First-principles data

With harmonic transition-state theory on rev-vdW-DF2, we obtain for CH₃CH₂I(ads) → CH₃CHI(ads) + H(ads) on Ru(0001) with 0.6 nm⁻² of preadsorbed para-cymene (1.59 nm² cell, cymene: p-cymene) (remark: this method missed its lab check on clean surfaces' barriers; any barrier to entering the layer is left out; only an estimate, as no saddle converged; further bonds break past the saddle) a decadic logarithm of the reactive sticking coefficient at 300 °C in the absence of blocking by the layer of -3.2.

Calculations on the reaction Mo(C₆H₆)₂* → Mo(cyclo[CCHCHCHCHCH])(C₆H₆)* + H* on Mo(321) precovered with 6.6 CO per nm² (A = 1.67 nm²) with harmonic transition-state theory on r2SCAN+rVV10//rev-vdW-DF2 (remark: the same calculation in rev-vdW-DF2 missed its lab check on clean surfaces' barriers; may be too fast, as any rise to the separated fragments isn't counted) yield a decadic logarithm of the reactive sticking coefficient at 300 °C in the absence of blocking by the layer of 0.0.

Calculations on RhCl(PF₃)₂(ads) → Rh(PF₃)₂(ads) + Cl(ads) on Rh(211) at an O precoverage of 7.9 nm⁻² (A = 1.78 nm²) with harmonic transition-state theory on RPBE//rev-vdW-DF2 (remark: the barrier may be far too high, as the path may not begin at the reactant's lowest pose; the saddle has no imaginary mode on a rigid slab; the layer rearranges into a higher form than its reference, and a lower one may exist; may be too fast, as any rise to the separated fragments isn't counted) yield a decadic logarithm of the reactive sticking coefficient at 300 °C in the absence of blocking by the layer of -7.9.

With harmonic transition-state theory on RPBE//rev-vdW-DF2, we obtain for the reaction Ir(Me-amd)(CO)2* → Ir(CO)2* + Me-amd* on Ir(111) precovered with 11.2 Al per nm² (1.61 nm² cell, Me-amd: N,N'-dimethylacetamidinate) (remark: the surface itself rearranges; the search may have missed a lower arrangement of the layer; may be too fast, as any rise to the separated fragments isn't counted) a log10 of the probability of reaction per surface impingement from the gas at 300 °C of 0.0.